Formula & Space group & Case & Method & Remark & Transition level (+/3+) above E_v [eV] & Pressure coefficient of the (+3/+1) charge transition level with respect to the valence band edge [meV/GPa] & Pressure derivative of the (+3/+1) level depth below the conduction-band minimum [meV/GPa] \\
\hline
monoclinic HfO2 & P21/c & sulfur-fluorine pair (S_{O}–F_{O}), in its lowest form at each charge & DFT (r2SCAN) & the pair may not be bound; not checked against measurements & 1.03 & -16 & 21 \\